We ran MPB, on r²SCAN with the gap of HSE06 on cubic BAs (space group F-43m) and found that its minimum waveguide pitch (two guides, λ = 1550 nm) is 1278 nm.
We ran DFT-r2SCAN on a (20-21)-oriented surface of hexagonal Cr1 N1 (space group P-6m2) and found that its specific surface energy is 1.56 J/m^2.
When NaCuO2 (space group Cmcm) (temperature: 300) is calculated with r²SCAN+U, the phonon thermal conductivity κ$_{ph}$ in the direction where it is highest, from the Boltzmann equation with r2SCAN+U at 300 K is 16.33 W/(m·K), the average lattice thermal conductivity of the isotopically pure crystal at 300 K (BTE, r2SCAN+U) is 8.25 W/(m·K), the four-phonon contribution to the total scattering rate of heat-carrying phonons at 300 K (BTE, r2SCAN+U) is 15.3 %, the MFP above which phonons contribute half of κ$_L$ at 300 K from the Boltzmann transport equation with r²SCAN+U is 9.2 nm, the r2SCAN+U phonon thermal conductivity in the a direction at 300 K from Boltzmann transport theory is 3.65 W/(m·K) and the b-axis κ$_L$ at 300 K from the phonon BTE with r2SCAN+U is 4.57 W/(m·K).
We ran DFT-r2SCAN on orthorhombic O5 P1 V1 (space group Imm2) (temperature: 300) and found that its r2SCAN BTE lattice thermal conductivity along c at 300 K is 1.58 W/(m·K).
When tetragonal B1 Be1 Ta1 (space group I4$_1$md) is calculated with DFT-r2SCAN, the shear modulus of elasticity is 237 GPa and the E is 544 GPa.
When orthorhombic Al1 N1 O1 Zn1 (space group Pmc2$_1$) is calculated with DFT-r2SCAN, the heat of formation is -1.70 eV atom⁻¹.
We ran r²SCAN+rVV10 on cubic Cl6 Ge1 Tl2 (space group Fm-3m) and found that its shear modulus of elasticity is 12 GPa and its E is 31 GPa.
We ran DFT-r2SCAN on triclinic Al3 Cs3 O1 S1 Se4 (space group P-1) and found that its B$_0$ is 14 GPa.
We ran DFT-r2SCAN on Cr3Co2CP (space group Fd-3m) and found that its average volume per atom is 10.5 Å^3/atom.
We ran DFT-r2SCAN on AlB2-type HfB$_2$ (space group P6/mmm) and found that its current spin polarization P (majority minus minority) is 0.00 %, its lowest plasma frequency ω$_p$ along any direction is 4.72 eV, its largest plasma energy ħω_p along any direction is 4.92 eV, its resistivity–mean free path product is 21.9 10⁻¹⁶ Ω m², its (ρλ)_min (best transport axis) is 21.3 10⁻¹⁶ Ω m² and its resistivity–mean free path product along the least favorable axis is 23.3 10⁻¹⁶ Ω m².
When rhombohedral Co3 Cu1 Ni4 Si16 (space group R-3m) is calculated with DFT-r2SCAN, the B$_0$ is 173 GPa.
We ran the Boltzmann equation for a metal (r²SCAN, scaled by Ziman's formula, with PBEsol's spin-orbit correction) on tetragonal Ni2 Si2 Th1 (space group I4/mmm) (spin-orbit: if heavy) and found that its electrical resistivity due to phonon scattering at 77 K in the Ziman approximation, using r2SCAN with any correction for spin-orbit interaction is 2.92 micro-ohm cm.
When trigonal Ca3 F14 H4 O12 Tm12 (space group P-3m1) is calculated with DFT-r2SCAN, the heat of formation is -3.80 eV atom⁻¹.
When monoclinic B1 H2 Pd6 (space group C2/m) is calculated with DFT-r2SCAN, the calculated bandgap energy is 0.00 eV.
We ran Boltzmann equation in PET-MAD, on a structure that the potential relaxed and DFT didn't on tetragonal Ge1 Se2 (space group I-42d) (temperature: 300) and found that its directionally averaged lattice contribution to the thermal conductivity at 300 K (MLFF + BTE) is 4.04 W/(m·K), its lattice thermal conductivity (LTC) along the highest-LTC direction, MLFF-based BTE, 300 K is 4.95 W/(m·K), its Boltzmann-transport lattice thermal conductivity κ$_l$ along the poorest-conducting direction at 300 K from a machine-learned force field is 3.59 W/(m·K), its MLIP-based Boltzmann-transport lattice thermal conductivity anisotropy (highest/lowest direction) at 300 K is 1.38, its isotopically pure mean κ$_L$ at 300 K (MLIP, BTE) is 4.18 W/(m·K) and its MLIP-BTE average phonon linewidth normalized by frequency at 300 K is 0.87 %.
We ran DFT-r2SCAN on a (211)-oriented surface of cubic Ba2 Cr1 O6 Os1 (space group Fm-3m) and found that its specific surface energy is 1.33 J/m^2.